First-principles data

According to DFT (PBEsol), the (110) surface of HfGe in Cmcm (10.4 Å film) has a surface energy of 2.3 J/m2. At the r²SCAN+D3(BJ) level, ordered GaTe0.375Se0.625 in P3m1 shows an E_form of -0.6 eV per atom. At the HSE03 level, the (100) surface of YScSb in P4/nmm (4.3 Å film) shows a calculated VBM–CBM gap of 0.0 eV. According to HSE06 hybrid DFT, Au substituting for Nb in A15 Nb3Al in Pm-3n (1 in 24) has a ΔE_sub of -0.9 eV. According to rev-vdW-DF2, TiMo2W3PtAl in P1 (remark: doubtful: it includes the strain energy of another functional's geometry) has a TiMo5PtAl–TiW5PtAl mixing energy (Pmm2 endmembers as reference) of 1.817 meV per atom. At the HSE06 hybrid DFT level, the (110) surface of AcSCl in F-43m (7.4 Å film) shows a calculated smallest direct gap of 3.961 eV. According to r2SCAN meta-GGA, Os2B3 in P63/mmc has an E_form of -0.3 eV per atom. According to PBE0, a neutral hydrogen interstitial defect in K2MnSe2 in Ibam (30 atoms/cell) (remark: not the ground state) has a calculated largest E_g near the Fermi energy of 2.761 eV, a calculated occupied-unoccupied gap of 2.761 eV, a net magnetic moment of the simulation cell (spin only) of 29 μ_B and a largest single-site spin moment (m_max) of 4.462 μ_B. According to HSE06 hybrid DFT, a bismuth substitutional on mercury (site 1 of 2) in ordered Cd0.25Hg0.75Te in Amm2 (substituted fraction x = 1/12) has a calculated largest E_g near the Fermi energy of 0.406 eV and a calculated occupied-unoccupied gap of 0.000 eV. At the SevenNet-0 (machine-learned potential) level, an aluminum substitutional on nickel (12-fold site) in TiNi12 in I4/mmm (substituted fraction x = 1/24) shows a ΔE_sub of -1.8 eV. At the DFT (PBEsol) level, the (110) surface of MgNb2Ir3 in P4/mmm (d_slab = 8.3 Å) shows a workfunction of 4.5 eV. According to optB88-vdW, the (010) surface of CdZn4Se2Te3 in Cm (6.3 Å film) has an electron affinity χ of 3.9 eV. At the DFT (PBEsol) level, the (110) surface of Mo4Cr in I4/m (4.9 Å film) shows an electronic density of states near the Fermi level (within about 0.2 eV) of 1.017 states/eV per atom. According to HSE06 hybrid DFT, AgSnSiSe4 in C2 has a volume per atom of 30 Å³/atom. At the WC level, the (110) surface of ordered Cs0.8K0.2Au in P4/mmm (d_slab = 5.9 Å) shows an electron affinity χ of 1.4 eV. According to HSE06 hybrid DFT, the (110) surface of MgZrZn2 in P4/mmm (d_slab = 10.9 Å) has a workfunction of 3.8 eV.